Hg4ZnS3Se2 (R3m) (on the lattice of Cd4ZnS3Se2) was studied in GGA-PBEsol (remark: without LO-TO splitting), where its highest Γ-point phonon frequency equals 317 cm-1. Within PET-OMAD-S (machine-learned potential), Pt2SSe (P-4m2) is found to have a lowest zone-centre optic mode frequency (negative when imaginary) of 97.72 cm-1. Within r²SCAN, orthorhombic La2RhGe (Amm2, #38) is found to have a near-Fermi-level density of states (DOS, window half-width ≈ 0.2 eV) of 0.814 states/eV per atom, a mean Fermi speed of 3.019 10⁵ m/s, a free-carrier plasma energy averaged over all directions of 3.187 eV and a direction-averaged resistivity scaling figure of merit (ρ_0λ) of 16.27 10⁻¹⁶ Ω m². Within HSE, tetragonal SrMg2H6 (P4/mmm, #123) is found to have an incompressibility of 43 GPa. tetragonal Zr2Sn (I4/mmm, #139) was studied in GGA-PBEsol, where its density ρ equals 7.663 g cm⁻³, its ⟨d_NN⟩ equals 3.040 angstrom, its unit cell dimension a equals 3.707 angstrom, its unit-cell parameter c equals 9.500 angstrom and its mean bond length between the Zr site and its 14 nearest neighbours equals 3.265 angstrom. tetragonal OBr2 (I41/amd, #141) was studied in HISS, where its theoretical min. direct gap equals 2.523 eV. Within PBEsol+D3(BJ), MgCd3SeTe3 (P3m1) (+1.5% uniaxial strain along [11-20]) is found to have a mean atomic volume of 31.2 Å^3/atom. tetragonal CaZrIr2Al (I-4m2, #119) was studied in HSE12s, where its stiffness matrix element C33 equals 216.7 GPa, its stiffness matrix element C44 equals 27.33 GPa, its Voigt-Reuss-Hill Poisson ratio ν_VRH equals 0.380, its speed of sound (longitudinal, polycrystalline) equals 4.406 km/s, its isotropic aggregate V_S equals 1.941 km/s and its Θ_D (elastic) equals 240.0 K.